| Formula | Space group | Case | Method | Average nearest-neighbor distance ⟨dNN⟩ [angstrom] | d_min(O–first shell) [angstrom] | Maximum first-shell O–neighbour separation r_max [angstrom] |
|---|---|---|---|---|---|---|
| ordered Sn₀.₅Ge₀.₂₅Si₀.₂₅O₂ | #35 | -4.5% uniaxial strain along [001], other dimensions held | DFT-PBEsol | 1.839 | 1.760 | 2.012 |